Calculated properties

EAM (force field) gives Fe5CoPt6 (Immm) a compression modulus of 217 GPa.
r2SCAN+D3(BJ) predicts that C4H10Br2CuN10 (P-1) (at 2 gigapascals) (remark: without LO-TO splitting) has a highest Γ-point phonon frequency of 3458 cm^-1.
DFT-HSE06 gives Ru2CoNiAl4 (P4mm) a volume per atom of 12 A^3/atom.
DFT-PBEsol gives double perovskite Cs2AgAsCl6 (Fm-3m) (in the Cs2AgSbCl6 lattice) a calculated smallest direct gap of 2.235 eV.